Computed values

SrAg2I4 in #160 was studied in r2SCAN+rVV10, where its computed band-gap energy equals 1.8 eV.
rubidium beryllium phosphate in #33 was studied in an optimally tuned hybrid with spin-orbit coupling, where its computed band-gap energy equals 9.2 eV.
ScLu2RbO5 in #187 was studied in G0W0 with spin-orbit coupling, where its computed band-gap energy equals 5.5 eV.
BaPoO3 in #167 was studied in HSE06 hybrid DFT, where its computed band-gap energy equals 0.2 eV.
ScAgSe2 in #19 (start: r²SCAN) was studied in GW (G0W0@r2SCAN), where its computed band-gap energy equals 1.9 eV.
Within an optimally tuned hybrid, Be3MgKF9 in #188 is found to have a computed band-gap energy of 13.8 eV.
When Bi2SrO6 (P-31m) is measured, the optical gap is 2.0 eV (diffuse reflectance). Within an optimally tuned hybrid with spin-orbit coupling, Bi2SrO6 in #193 is found to have a computed band-gap energy of 3.2 eV.
Within r2SCAN+U, Li5Ti3O8 in R-3m is found to have a computed band-gap energy of 0.0 eV.